First-principles data

formula & space group & theory & net transport spin polarization along the majority-spin direction [%] & lowest intraband plasma frequency over all polarization directions [eV] & intraband plasma frequency maximised over crystal directions [eV] & electron mean free path–resistivity product λρ_0 [10⁻¹⁶ Ω m²] & ρ0λ along the optimal transport axis [10⁻¹⁶ Ω m²] & resistivity × electron MFP, worst axis [10⁻¹⁶ Ω m²] \\
\hline
Cu2CdZnTe4 & No. 31 & DFT-r2SCAN & 0.00 & 2.69 & 3.24 & 22.6 & 20.6 & 27.5 \\
Cu6Zn6Al & No. 139 & DFT-r2SCAN & 0.00 & 8.08 & 8.42 & 9.2 & 8.7 & 10.2 \\
Ag3Au3In & No. 8 & DFT-r2SCAN & 0.00 & 6.88 & 7.97 & 11.3 & 9.8 & 13.1 \\
Hf2Zr3C3 & No. 194 & DFT-r2SCAN & 0.00 & 1.97 & 2.80 & 26.7 & 23.1 & 38.9 \\